Formula & Case & Functional & Remark & Vertical offset Δz from the highest non-H atom of the pre-adsorption surface [Å] \\
\hline
aminated monoclinic HfO$_2$(001) with 3.8 × 10¹⁴ cm⁻² bridging NH$_2$ and 3.8 × 10¹⁴ cm⁻² bridging OH & C atom (in C4F5; bonded to 2 F and C; C-F 1.32 to 1.33 Å, C-C 1.34 Å) of reacted hexafluorobutadiene (split into C4F5 (on O) and F (on Hf)), coverage 0.95 per nm² & r2SCAN+rVV10 & the surface is metastable, as it has a lower form; other products may be lower & 2.6 \\